DFT results

With r2SCAN+rVV10, we obtain for tetragonal ThCo (I4₁/amd, no. 141) a mass density of 12.01 g/cm³, a formation energy with respect to competing phases of 11 meV per atom, a cohesion energy of 5.83 eV atom⁻¹ and a density of states at the Fermi level of 0.71 per eV per atom.
Calculations on tetragonal MgNi (P4/nmm, no. 129) with r2SCAN meta-GGA (remark: the magnetic order is undecided) yield a total magnetic moment per atom of 0.00 Bohr magnetons per atom.
With r2SCAN+rVV10, we obtain for monoclinic Sn₃GeSe₄ (P2₁, no. 4) (no spin) a mass density of 5.85 g/cm³ and a cohesion energy of 3.54 eV atom⁻¹.
With r2SCAN meta-GGA, we obtain for orthorhombic YSc₂Rh (Pnma, no. 62) an incompressibility of 70 GPa.
Calculations on monoclinic SrCa₂GeSe₂S₂ (Cm, no. 8) with r2SCAN+rVV10 yield a volume per atom of 25.6 Å^3/atom.
With r2SCAN+rVV10, we obtain for NaCaSn3GeAs4 (R3m) a shear modulus of 33 GPa and a Young's modulus (Y) of 80 GPa.
Calculations on monoclinic EuY₂Sc₂HfO₈(O₂)₂ (Cm, no. 8) with r2SCAN meta-GGA yield a theoretical Eg of 0.87 eV.
Calculations on the (010) orthorhombic TaNi₂Ir surface (Cmcm, no. 63) (no spin) with r2SCAN meta-GGA yield a surface energy σ of 2.59 J m-2.
With r2SCAN+rVV10, we obtain for Mg26SnAs18 (R-3m) a volume per atom of 21.3 Å^3/atom.
With r2SCAN meta-GGA, we obtain for orthorhombic NdNiO₃ (Pnma, no. 62) (remark: 4f moments left out) a maximum local magnetic moment of 0.98 μ_B, a saturation magnetic polarisation Js of 0.21 T, a magnitude of the spin polarization at the Fermi level of 100 % and an energy by which FM order is favored over the best competing order of 18 meV per magnetic atom. When NdNiO3 (Pnma) is measured, the ordered moment is 0.8 μB (perovskite, for Nd, 0.2 K, small-moment Nd site).
With HSE06 hybrid DFT, we obtain for triclinic La₄Hf₃O₁₂ (P1̄, no. 2) a ΔHf of -3.61 eV atom⁻¹.
With r2SCAN meta-GGA, we obtain for the (221) surface of Pt5In3 (Cmmm) a surface energy σ of 1.12 J m-2.